titanium fluoride (TiF) (space group P6₃/mmc), pressure: 10 GPa / r²SCAN (remark: doubtful: it includes the strain energy of another functional's geometry) / relative enthalpy ΔH vs. the P42/mmc polymorph 45.77 meV/atom